Task: estimate the r²SCAN+rVV10 result for the band of the C-C stretch of CH bonded to two C and Hf (mixed with the bend of CH bonded to two C and Hf; the 2nd highest in wavenumber of 3 such; 6 modes per cell) at the reacting site after the step O-H* + Hf(MeCp)2Me(OMe) → O-Hf(MeCp)2(OMe)* + CH4 on (101) surface of α-cristobalite SiO2 with 4.9 Q³ silanols/nm² (1.6 nm² supercell) (remark: such values missed their lab check in r2SCAN+rVV10; the product may have lower forms).
Answer: harmonic wavenumber of the lowest mode in the band 1375 cm^-1 and highest harmonic normal-mode frequency within the band 1441 cm^-1